Within LAK + defect scattering theory, B on Si's site in ZrSi2 [Cmcm] (the 4c Si site whose nearest neighbor is Si at 2.60 Å) (remark: not checked against measurements) is found to have an orientationally averaged specific residual resistivity (dilute limit) of 2.48 μΩ cm per at.%.
Within r2SCAN on HSE06 geometries, the vacancy-Ge pair (V_Ga–Ge_Ga) in GaN (gallium(III) nitride) (charge -1, spin 1/2, about Cs symmetry, nucleus: Ga with 4 N at 1.92 to 1.97 Å, 1.92 Å from the atom with the most spin) is found to have a ⁶⁹Ga nuclear quadrupole coupling eQV_zz/h of 13.7 MHz and a N↑ − N↓ in the atom's Voronoi cell of -0.006 electrons.
Within LAK on r2SCAN geometries, an O atom (bonded to 4 Zn at 1.92 to 2.04 Å) in Ga-Zn-O in the amorphous phase (Ga:Zn at. ratio 1:1) (quenched structure 2, no defects) (remark: such values missed their lab check; a learned potential made the glass) is found to have a C_Q(¹⁷O) of 2.90 MHz.
Within PBEsol, F interstitial in a TiN(001)/monoclinic HfO2(010)/TiN(001) stack (interface 1, 2.3 Å on the electrode side, density per area 9.4×10¹³ cm⁻²) (remark: one site in one model; the defect moves or rebonds away from this site) is found to have a Bader charge of the F atom of -0.84 e.
Within rev-vdW-DF2, the fragmentation of adsorbed COOH into CO and OH adspecies on Si-terminated t-WSi2(112) (remark: this method missed its lab check) is found to have an Ea from the adsorbed reactant of 0.81 eV.
The reaction O-Hf(NEtMe)3* + HCOOH → O-Hf(NEtMe)2(O2CH)* + HNEtMe (co-reactant's ligand exchange; following O-H* + Hf(NEtMe)4 → O-Hf(NEtMe)3* + HNEtMe; the grafted Hf is bonded to one O and one OH of the surface) on α-cristobalite SiO2(101) with 4.9 single silanols per nm² (1.63 nm² cell) was studied in HSE06-D3(BJ)//r2SCAN+rVV10 (remark: not checked against measurements; includes a rearrangement after desorption; other bonds change too), where its desorption energy of the gaseous product equals -0.16 eV.
Within r2SCAN, an O atom (bonded to 3 In; 2.77 Å from the defect) at an O vacancy (charge 0; the missing O was bonded to 2 In and 2 Ga; nearest metals Ga at 1.5 Å, Ga at 1.9 Å, In at 2.4 Å, In at 2.5 Å and Zn at 3.5 Å) in amorphous In-Ga-Zn oxide (In:Ga:Zn = 4:2:3) (remark: such values missed their lab check; a learned potential made the glass; it may ionize in a larger cell) is found to have a C_Q(¹⁷O) of 4.66 MHz and an electric-field-gradient (EFG) asymmetry η of 0.05.
The O-vacancy pair (O_i–V_Si) in Si (silicon) (charge +1, spin 1/2, about C2v symmetry, nucleus: Si with 4 Si at 2.35 to 2.38 Å, 3.63 Å from the atom with the most spin, mean of 2 alike) was studied in PBEsol on HSE06 geometries (remark: another electronic state than HSE06's; the isotropic part lacks core polarization), where its ²⁹Si isotropic hf coupling (Axx + Ayy + Azz)/3 equals -5.09 MHz and its silicon-29 dipolar hyperfine coupling constant (A∥ − A_iso)/2 equals -1.53 MHz.
The initial uptake of (benzene)(1,3-cyclohexadiene)ruthenium after the inhibitor acetic acid (100 Pa; a full layer wherever it stays) on bare TiN(100) surface versus an amorphous SiO2 surface with 4.1 OH per nm² (under 10 Pa of precursor) was studied in transition-state theory on r2SCAN+rVV10 (no better than guessing on published processes) (remark: this method missed its lab check on sticking probabilities; first steps on ideal surfaces, not a film's selectivity; one patch of a glass that a learned potential made; the limits are for a further step that takes 1 s or no time; the slab has a lower form; this approach missed its lab check on selectivity; uptake on SiO2 may be too low; uptake on TiN(100) is rough), where its lower-bound log₁₀ uptake-rate ratio, TiN(100)/SiO2, at 250 °C equals -18.7 and its upper limit of log10 of the uptake rate on TiN(100) over that on SiO2 at 250 °C equals -16.8.
an isolated pair of neutral Ir and Tl atoms (lowest electronic state found, head-on collision, by centre-of-mass energy) was studied in scalar-relativistic ωB97M-V (remark: not checked against measurements), where its minimum internuclear distance at a collision energy of 300 eV equals 1.041 Å, its minimum internuclear distance at a collision energy of 1000 eV equals 0.792 Å and its minimum internuclear distance at a collision energy of 3000 eV equals 0.596 Å.
Within harmonic transition-state theory on RPBE//rev-vdW-DF2, the reaction Ta(HN(CH3)2)N* → TaN* + HN(CH3)2* on N-terminated ε-TaN(10-11) is found to have a log₁₀ of the forward rate constant kf (s⁻¹) at 200 °C of 4.3, a log₁₀ of the forward rate constant kf (s⁻¹) at 300 °C of 5.8, a log₁₀ of the forward rate constant kf (s⁻¹) at 400 °C of 6.9 and a lg(k_rev/s⁻¹) at 300 °C, site-normalised, unit coverages of 5.0.
H2O2-mediated cleavage of the Zr–N bond in aqueous solution (O–O bond preserved, oxidised zirconium nitride surface modelled as a ZrF3-NHZr(OH)3 cluster) (explicit solvation by 3 further H2O, 1 mol dm⁻³ etchant, mechanism in which the metal first coordinates the new ligand) was studied in PBE0-D3(BJ)/SMD//B3LYP-D4 (remark: this method missed its lab check; the metal has fewer neighbors than in many solids, so may react far more easily than its film; the metal may hold too few waters; ωB97M-V's barriers on metals are below measured ones; forms with a further bridge, which can be much lower, were left out), where its overall free-energy barrier ΔG‡ (25 °C, largest climb from the reactants or any earlier minimum) equals 45.6 kJ mol⁻¹ and its log10 k (Eyring, per bond, k in s⁻¹, 25 °C, 1 M etchant) equals 4.8.
Within r2SCAN, the O-O pair (O_i–O_i) in monoclinic hafnium dioxide [P21/c] (charge +1, at a 3-fold site of O, C1 symmetry, atom: the defect's O with the shorter distance to its nearest O, with 1 O and 3 Hf as neighbours) is found to have an Einstein frequency along the stiffest axis (all other atoms fixed) of 659 cm⁻¹, a single-atom vibrational frequency along the axis of intermediate stiffness with all other atoms frozen of 469 cm⁻¹ and a single-atom vibrational frequency in the softest direction with all other atoms frozen of 302 cm⁻¹.
A C atom (in C2H6N; bonded to 3 H and N; one of 2 alike) of the adsorbed product of the step SiMe3(NMe2) → SiMe3* + NMe2* on bare AlN(10-10) (coverage 1.08 per nm²) was studied in r2SCAN on r2SCAN+rVV10 geometries (remark: the product may have lower forms), where its net Bader charge of the carbon atom in the ground state equals 0.40 e, its C Bader charge (core-hole state, incl. hole charge) equals -0.76 e, its change in adsorbate Bader electron population from the ground state to the core-hole state (overestimates electron transfer) equals 0.14 and its spread of the C 1s initial-state shifts across like atoms (highest minus lowest) equals 0.10 eV.
Within TASK, an O vacancy with 2 N in place of 2 O beside it near the interface of amorphous HfO2 on amorphous In3GaZn2O8 (0.1 Å into the amorphous HfO2 from interface 1) (remark: one site in one model; a metastable level in HSE06; the glass itself may hold the carrier; a nearby site is lower; a lower state of another sort isn't counted; the defect moves or rebonds away from this site; includes a wider rearrangement of the stack; the same calculation in HSE06 missed its lab check) is found to have a (+2/+1) charge transition level above the VBM of amorphous In3GaZn2O8 of 0.53 eV.
The Si-C pair (Si_Al–C_Al) in α-aluminium oxide (charge +2, atom: Si with 6 O at 1.78 to 1.86 Å, part of the defect) was studied in r2SCAN ΔSCF (remark: such values missed their lab check; the frozen core may make Si's shifts 10 to 20% too large), where its Si 2p core-level binding energy shift relative to substitutional Si on the Al site in charge state +1 equals -0.28 eV, its Si 2p initial-state CLS vs. Si_Al (q = +1) equals -0.31 eV and its final-state relaxation contribution to the Si 2p BE shift (reference: Si on the Al sublattice at charge +1) equals 0.03 eV.
Within transition-state theory on optB88-vdW//r2SCAN+rVV10, methoxo(methyl)bis(methylcyclopentadienyl)hafnium adsorbed on a full inhibitor layer of aniline (bound by aniline → C6H6N* + ½ H2; 5.4 per nm²) on bare Cu(111) (1.48 nm² cell) (remark: not checked against measurements; with estimated vibrations) is found to have a log10 k_des (k_des in s⁻¹) for desorption of the intact molecule at 150 °C of 10.3, a log10 k_des (k_des in s⁻¹) for desorption of the intact molecule at 250 °C of 11.9 and a log10 k_des (k_des in s⁻¹) for desorption of the intact molecule at 350 °C of 13.0.
decomposition of adsorbed Ru(PF2)(PF3) to adsorbed Ru(PF2) and adsorbed PF3 on the Ru(0001) surface was studied in RPBE//rev-vdW-DF2 (remark: this method puts whole depositions too far uphill), where its ΔrE for separately adsorbed species equals -0.06 eV.
Within HSE06, a Si-for-Zn substitution (Si_Zn) in ZnTe (zinc telluride) is found to have a nearest-neighbour Si–Te distance, charge state +2 of 2.56 Å, a Δr(Si) from the lattice site, q = +2 of 0.00 Å, a nearest-neighbour Si–Te distance, charge state +1 of 2.62 Å, a Δr(Si) from the lattice site, q = +1 of 0.08 Å, a nearest-neighbour Si–Te distance, charge state 0 of 2.64 Å and a Δr(Si) from the lattice site, q = 0 of 1.82 Å.
a 6-layer stack of MoS2 in AbA BcB AbA BcB AbA BcB stacking (sites lettered from the bottom, anions in capitals) was studied in r2SCAN+rVV10 (remark: not checked against measurements), where its interlayer binding energy per van der Waals gap equals 22.17 meV/Å^2.
an isolated neutral Cd–Pt atom pair (lowest electronic state identified) was studied in scalar-relativistic r2SCAN, where its HOMO energy at 1.5 Å equals -4.76 eV, its HOMO energy at 1.6 Å equals -4.76 eV, its HOMO energy at 1.8 Å equals -4.79 eV, its HOMO energy at 2 Å equals -4.51 eV, its HOMO energy at 2.2 Å equals -4.29 eV and its HOMO energy at 2.4 Å equals -4.33 eV.
the reactant complex (RC) of WF6(g) + Si(NH2)(OSiH3)3(g) → W(NHSi(OSiH3)3)F5(g) + HF(g) (singlet; second reactant: a molecular model of an amino group on oxide; surface modeled: silicon oxynitride) was studied in PBE0-D3(BJ)//ωB97X-D3(BJ) (remark: not checked against measurements), where its ΔH(298 K) relative to separated reactants equals -31.7 kJ mol⁻¹.
Within r2SCAN+rVV10//rev-vdW-DF2, the surface reaction (CH3)3CNH2_ads → CH3C(CH2)(CH3)NH2_ads + H_ads on single-crystal Rh(111) (remark: not checked against measurements; the slab's lower magnetic state isn't used) is found to have a ΔrE for separately adsorbed species of -0.12 eV.
Within r2SCAN+rVV10//rev-vdW-DF2, the reaction W(cyclo[CCHCHCHCH])* → W* + cyclo[CCHCHCHCH]* on W(110) (remark: the same calculation in rev-vdW-DF2 missed its lab check; no saddle, and the path may rise further) is found to have a top of the proposed energy profile, referenced to the adsorbed reactant of 0.44 eV.